## monoclinic NiTaNb2W4 (space group C2/m), biaxial ε∥ = -1%, (001) plane
DFT-PBEsol results
density of states within about 0.2 eV of the Fermi level: 0.788 states/eV per atom
energy relative to the unstrained cell: 4.032 meV/atom
mean in-plane stress, positive in tension: -4.101 GPa

## orthorhombic AuCu5 (space group Pmmn), ε_[001] = -0.75%, uniaxial
DFT (r2SCAN) results
density of states within about 0.4 eV of the Fermi level: 0.287 states/eV per atom
energy relative to the unstrained cell: 0.171 meV/atom
uniaxial stress, positive in tension: -1.208 GPa

## hexagonal VCo3 (space group P63/mmc), biaxial ε∥ = +3%, (0001) plane
PET-OMat-S (machine-learned potential) results
energy relative to the unstrained cell: 26.61 meV/atom
mean in-plane stress, positive in tension: 12.13 GPa

## YCdAsO (space group P4/nmm), on the lattice of YZnAsO
DSH results
computed band gap: 1.80 eV

## hexagonal zirconium disulfide (space group P63mc), in the ZrSe2 lattice
r²SCAN+D3(BJ) results
computed band gap: 1.62 eV
experimental value: unstrained ZrS2 (1T, P-3m1): band gap = 1.68 eV

## rhombohedral H6FeO3F3 (space group R3m)
DFT (r2SCAN) results
remark: not the ground state; doubtful
electron effective mass: 9.08 m_e

## MoF6 (space group Pnma)
evGW0@r²SCAN results
computed smallest direct gap: 8.194 eV

## MgCd4Zn3S8 (space group P3m1)
MACE-MPA-0 (machine-learned potential) results
formation energy: -0.78 eV/atom